{"compound": "Heusler Cu₂HfAl", "system": "crystal structure from r2SCAN", "method": "r2SCAN with spin–orbit coupling + Boltzmann transport with a constant relaxation time", "remark": "the same calculation in r2SCAN missed its lab check on Hall coefficients for a constant mean free path", "ordinary weak-field Hall coefficient at 295 K (negative if electron-like) [×10⁻¹⁰ m³/C]": -2.23}
{"compound": "fivefold site of ScF₃(100)", "system": "ligand transfer F* + BCl3 → Cl* + BFCl2, which hands Cl to a top Sc atom (originally bonded to 5 F), 1.62 nm^2 surface supercell", "method": "ωB97M-V//r2SCAN+rVV10", "remark": "not checked against measurements", "adsorption energy before reaction (negative if bound) [eV]": -1.31, "reaction energy (from the separated reactants to the separated products) [eV]": -0.63, "reaction energy (from the separated reactants to the adsorbed products, before desorption) [eV]": -1.93, "desorption energy of the gaseous product [eV]": 1.30}
{"compound": "antiparallel bilayer of boron phosphide on WS2 midway between AbA Ba and AbA Cb stacking", "system": "sites labeled bottom to top, uppercase for anions and lowercase for cations, strained to the same lattice parameter", "method": "rev-vdW-DF2", "remark": "not checked against measurements", "electrostatic potential step (vacuum above minus below) [mV]": 158.1}
{"compound": "gas-phase dissociative ionization e⁻ + Ru(allyl)(CO)3 → Ru(allyl)(CO)2⁺ + CO + 2 e⁻", "method": "PBE0-D3(BJ)//ωB97X-D3(BJ)", "remark": "not checked against measurements", "thermochemical threshold energy at 0 K [eV]": 8.54}
{"compound": "gaseous PdMe2", "system": "name: dimethylpalladium", "method": "ωB97M-V without VV10//ωB97X-D3(BJ)", "remark": "not checked against measurements", "mean static electronic polarizability [Å³]": 9.78}
{"compound": "(110) TiSi surface", "space_group": "Pnma, No. 62", "system": "outer planes as cut: Si/Ti/Ti/Si at depths of 0.0/0.4/0.9/1.3 Å, axes: 6.5 × 3.6 × 5.0 Å", "method": "RPBE//rev-vdW-DF2", "remark": "not checked against measurements", "surface energy [J/m2]": 1.65}
{"compound": "gas-phase dissociation TiCl(OMe) → Ti(OMe) + Cl", "method": "PBE0-D3(BJ)//ωB97X-D3(BJ)", "remark": "not checked against measurements; a ground state's spin is unsure", "bond dissociation energy at 0 K [eV]": 5.21}
{"compound": "(011) TiSi₂ surface", "space_group": "Fddd, No. 70", "system": "C54 structure, axes b < a < c, 16.7 Å slab, relaxed in the 1×1 cell, cut between atomic planes 2.08 Å apart, with Ti and Si outermost on both sides", "experiment": "TiSi2 (Fddd): work function = 4 eV (approximate mid-value of reported values)", "method": "r2SCAN", "remark": "r2SCAN probably overstates the clean faces' magnetism", "work function [eV]": 4.25}
{"compound": "cubic SrTiO3", "space_group": "Pm-3m", "system": "interstitial As", "method": "r2SCAN with HSE06 band edges", "remark": "a lower state may be missing", "highest stable charge [e]": 5, "lowest stable charge [e]": -1}
{"compound": "reaction Ir(cyclo[CCH2CH2CHCHCH2CH2CH])(EtCp)* → Ir(EtCp)* + cyclo[CCH2CH2CHCHCH2CH2CH]* on Si-terminated IrSi(011) (axes b < a < c)", "method": "RPBE//rev-vdW-DF2", "remark": "this method puts whole depositions too far uphill", "reaction energy (each species adsorbed separately) [eV]": -1.17}
{"compound": "ferroelectric orthorhombic HfO₂", "system": "interstitial ruthenium (Ruᵢ), Δμ_i = 0 for all elements, relative to the elemental phases", "method": "r2SCAN with HSE06 band edges", "remark": "a lower state may be missing; not checked against measurements", "formation energy with Fermi level in mid gap [eV]": 5.29, "most stable charge with Fermi level in mid gap [e]": 2}
{"compound": "OH-terminated wz-CoO(0001), 5.7 bridge-bonded OH per nm², a model for cobalt's native oxide", "system": "Mo(CO)6 adsorbed, simulation cell cross-section 1.40 nm²", "method": "transition-state theory on HSE06-D3(BJ)//r2SCAN+rVV10", "remark": "not checked against measurements", "Arrhenius activation energy of molecular desorption (250 °C) [eV]": 0.56, "log10 of the rate constant of molecular desorption in s⁻¹ (150 °C)": 10.0, "log10 of the rate constant of molecular desorption in s⁻¹ (250 °C)": 11.3, "log10 of the rate constant of molecular desorption in s⁻¹ (350 °C)": 12.2, "log10 of the rate constant of molecular desorption in s⁻¹ (450 °C)": 12.8}
{"compound": "gaseous MeC≡CMe", "system": "name: 2-butyne", "method": "PBE0-D3(BJ)//ωB97X-D3(BJ)", "vertical ionization energy [eV]": 9.44, "adiabatic ionization energy [eV]": 9.11}
{"compound": "TiC", "space_group": "Fm-3m", "system": "cleavage on the (111) plane, cut between atomic planes 1.25 Å apart, with C outermost on one side and Ti on the other", "method": "RPBE on rescaled r2SCAN geometries", "remark": "not checked against measurements; may be of another magnetic state", "relaxed work of separation (both faces together, in the 1×1 cell) [J/m²]": 9.11, "rigid work of separation (both faces together, unrelaxed) [J/m²]": 10.90, "peak traction (in rigid separation, estimated at r2SCAN's peak opening) [GPa]": 71.2}
{"compound": "β-Si3N4(0001) with 6.0 NH2 and 6.0 NH per nm²", "system": "band of the antisymmetric Mo-F stretch of F bonded to Mo (mixed with the torsion of NH2 bonded to Si; the lower in wavenumber of 2 such; one mode per cell) at the reacting site after the step N-MoF5* + NH3 → N-MoF4(NH2)* + HF (earlier: MoF6 binds at N-H and loses F as HF; one surface proton had also moved), 1.5 nm² cell", "method": "PBEsol", "remark": "the product may have lower forms", "mean length of the stretching bonds [Å]": 1.968}
{"compound": "substitutional Al impurity at a lattice site 0.7 Å beneath the (111) surface of Mo", "method": "BEEF-vdW on rescaled rev-vdW-DF2 geometries", "remark": "the same calculation in rev-vdW-DF2 missed its lab check on pure metals", "substitution energy (Al taken from solid Al, Mo returned to solid Mo) [eV]": -0.73, "segregation energy (from the like site 5.2 Å deep, negative if this site is favored) [eV]": -0.60}
{"compound": "C_i near the SiO₂/4H-SiC(1-100) interface", "system": "0.1 Å into the amorphous SiO2 from interface 1, bonded to 1 C + 1 O + 1 Si at charge +2, bonded to 1 C + 3 Si at charge -2", "method": "HSE06", "remark": "one site in one model; includes a wider rearrangement of the stack; this method missed its lab check", "transition level above valence band of 4H-SiC (+2/0) [eV]": 0.93, "transition level below conduction band of 4H-SiC (+2/0) [eV]": 2.21, "transition level above valence band of amorphous SiO2 (+2/0) [eV]": 3.08, "transition level below conduction band of amorphous SiO2 (+2/0) [eV]": 4.39, "transition level above valence band of 4H-SiC (0/-1) [eV]": 2.88, "transition level below conduction band of 4H-SiC (0/-1) [eV]": 0.25}
{"compound": "a-InGaZnO₄ (cooling rate 3 K/ps)", "system": "Ga atom (bonded to 4 O at 1.79 to 1.91 Å), quenched, defect-free, sample ID 7", "method": "LAK on r2SCAN geometries", "remark": "such values missed their lab check; a learned potential made the glass", "quadrupole coupling C_Q of ⁷¹Ga [MHz]": -16.4}
{"compound": "dehydrated surface of amorphous SiO₂ bearing strained, exposed Si centers and 1.4 free OH groups per square nanometer", "system": "reaction O-H* + Ru(tmm)(CO)3 → O-Ru(CO)3(tmm·H)* (Ru(tmm)(CO)3 = tricarbonyl(trimethylenemethane)ruthenium) at a full inhibitor layer of aniline (bound by aniline → C6H6N* + H*; 1.4 per nm²), less one molecule per cell,, simulation cell cross-section 1.45 nm²", "method": "optB88-vdW//r2SCAN+rVV10", "remark": "not checked against measurements; one patch of a glass that a learned potential made; the slab has a lower form", "transition-state energy (relative to the separated reactants) [eV]": 0.21, "activation barrier (from the adsorbed state) [eV]": 1.05, "shift of the transition-state energy by the inhibitor (inhibited less uninhibited surface, each at its best site) [eV]": 0.26, "reaction energy (from the separated reactants to the adsorbed products) [eV]": -1.10}
{"compound": "gaseous AlCl3(C2H4)", "system": "name: trichloro(ethylene)aluminium", "method": "B2GP-PLYP-D3(BJ)//ωB97X-D3(BJ)", "remark": "not checked against measurements; DFT may falsely share the charge between the ion's pieces", "adiabatic ionization energy (the cation is in loosely held pieces) [eV]": 10.09}
{"compound": "the aqueous cleavage of the Si-N bond of Si(NHSiH3)2F-NHSiH3 (a cluster model of silicon nitride) by water (helped by ethylenediamine)", "system": "3 further explicit waters, etchant at 1 mol/L, associative path", "method": "B3LYP-D4/C-PCM", "remark": "this method missed its lab check; ωB97M-V's Si-N barriers are far below those from measured etch rates", "Gibbs energy rise at 25 °C (between the two points that set ωB97M-V's barrier) [kJ/mol]": 53.3}
{"compound": "diamond cubic Si", "space_group": "Fd-3m", "system": "Se on Si's site, charge +2, no free-carrier scattering, 1e20 defects/cm³", "method": "r2SCAN + T-matrix and Boltzmann transport", "remark": "this method missed its lab check on dopants that give free carriers", "mean phonon-defect scattering rate from the mass change alone (1 THz) [ns⁻¹]": 0.095, "mean phonon-defect scattering rate from the mass change alone (1.5 THz) [ns⁻¹]": 0.58, "mean phonon-defect scattering rate from the mass change alone (2 THz) [ns⁻¹]": 2.5, "mean phonon-defect scattering rate from the mass change alone (3 THz) [ns⁻¹]": 56, "mean phonon-defect scattering rate from the mass change alone (4 THz) [ns⁻¹]": 89, "mean phonon-defect scattering rate from the mass change alone (6 THz) [ns⁻¹]": 43}
{"compound": "gaseous Cu(NH2)(acac)⁻", "system": "singlet, anion of: (acetylacetonato)(amido)copper", "method": "ωB97X-D3(BJ)", "Hirshfeld charge on the Cu atom [e]": 0.20, "Hirshfeld charge on the amido ligand [e]": -0.52, "Hirshfeld charge on the acetylacetonato ligand [e]": -0.69}
{"compound": "gas-phase dissociation ZrCpBr2 → ZrCpBr + Br", "method": "r2SCAN-D4//ωB97X-D3(BJ)", "remark": "not checked against measurements", "bond dissociation energy at 0 K [eV]": 4.47}